DFT results

DD-r2SCANH gives LiO2Cl (space group Cmcm) a calculated min. direct gap of 7.641 eV.

PET-MAD-S 1.6+D3(BJ) (machine-learned potential) predicts that Ta3Nb3As3Sb2P (space group C2) (under biaxial strain of -2.25% in the (001) plane) has a softest optical mode frequency at q = 0 (negative if unstable) of 84.74 cm⁻¹.

PET-OMAD-S (machine-learned potential) gives Ag2HgGeTe4 (space group I-42m) an arithmetic mean of the Voigt and Reuss shear moduli of 13.71 GPa, an E_VRH of 37.28 GPa, an elastic stiffness constant C11 of 56.45 GPa, an elastic stiffness constant C12 of 39.24 GPa, an elastic stiffness constant C13 of 38.61 GPa and an elastic stiffness constant C33 of 53.21 GPa.

N12 gives ordered In0.2Ga0.8P0.8Sb0.2 (space group Cm) a formation energy from the elements of -0.29 eV per atom.

EAM (force field) predicts that Au3CuAg2 (space group C2/m) (+3% [010] uniaxial strain) (remark: without LO-TO splitting) has a highest-frequency Γ mode without LO–TO splitting of 167 cm⁻¹.

rev-vdW-DF2 predicts that Sr2PdPtSb2 (space group Pc) has an average DOS within approximately ±0.4 eV of the Fermi level of 0.433 states/eV per atom.

RS-DDH predicts that Be3MgSeTe3 (space group R3m) (-2.4% strain along the [0001] axis, no transverse cell relaxation) has a calculated band-gap energy of 2.48 eV.

PET-OMAD-S (machine-learned potential) gives Ti3Bi (space group Pm-3n) a speed of sound (longitudinal, polycrystalline) of 4.237 km/s, a polycrystalline shear wave velocity of 1.845 km/s and a Debye temperature from elastic constants of 237.1 K.

GW (G0W0@HSE06) gives HgBeZn2S2Se2 (space group P2) (strained +3% in shear between [001] and [010]) a calculated min. direct gap of 2.428 eV.

DFT (LDA) predicts that ordered K0.2Na0.8Br (space group R-3m) has a harmonic mean of the directional hole effective masses of 1.011 m_0.

DFT-r2SCAN gives LuAl2Si2 (space group P-3m1) (under biaxial strain of -0.8% in the (0001) plane) a relative change in the (0001) interplanar spacing of 0.576 %.

vdW-DF3-opt2 predicts that Cd2SO (space group Pmc21) (remark: doubtful: it includes the strain energy of another functional's geometry) has a mixing energy relative to CdS and CdO in the P63mc structure of 28.87 meV atom⁻¹.